First-principles data

Crystal	Symmetry	Method	Net moment [μB per atom]
rubidium hexafluorogermanate (Rb₂GeF₆)	P-3m1, trigonal	r2SCAN+rVV10	0.00